First-principles data

When the reaction SbH* → Sb* + H* (decomposition of an adsorbed fragment; the group's H moves to a surface Ge atom that is bonded to its site) bridging neighbouring atoms of two dimers in one row (Ge and Ge) on otherwise clean Si(001)-2×1 with a top layer of Ge (2.36 nm² supercell) is calculated with r2SCAN+rVV10, the H-Ge distance at the transition state (a bond that the reaction forms) is 1.93 Å, the Sb-H distance at the transition state (a bond that the reaction breaks) is 1.92 Å and the lower bound on the transition state's imaginary frequency is 229 cm-1.